Calculated properties

Task: estimate the DFT (PBE) result for InNaS2 (R-3m) (on the lattice of NaBiS2) (remark: doubtful).
Answer: lowest optical phonon at the zone centre (negative if imaginary) 111.9 cm⁻¹

Q: What does DFT (PBEsol) give for silver chromium disulfide (AgCrS2) (R3m) (+2% biaxial strain in the (0001) plane, other dimensions held)?
A: The lowest optical phonon at the zone centre (negative if imaginary) is 38.15 cm⁻¹.

Task: estimate the r2SCAN meta-GGA result for dipotassium sodium hexafluoroaluminate (K2NaAlF6) (Fm-3m) (+1% biaxial strain in the (111) plane).
Answer: lowest optical phonon at the zone centre (negative if imaginary) 55.79 cm⁻¹, mean electronic relative permittivity 1.938, long-wavelength refractive index (mean over directions) 1.392 and birefringence (extraordinary less ordinary index) 0.000
Measurements on unstrained K2NaAlF6 (elpasolite, Fm-3m) find a refractive index of 1.376 (at 589 nm).

Q: What does PET-OMat-S (machine-learned potential) give for TiGeO4 (Cmmm)?
A: The lowest optical phonon at the zone centre (negative if imaginary) is 74.07 cm⁻¹.